Calculated properties

- Ge4SeS3 (P-1), interstitial Cr, an ordered alloy: DD-RSH-CAM (remark: this charge state isn't settled) nearest-neighbour distance d_NN of Cr (neighbour: S), charge +2 2.38 angstrom, nearest-neighbour distance d_NN of Cr (neighbour: S), charge +1 2.33 angstrom, nearest-neighbour distance d_NN of Cr (neighbour: S), charge 0 2.31 angstrom, nearest-neighbour distance d_NN of Cr (neighbour: S), charge -1 2.31 angstrom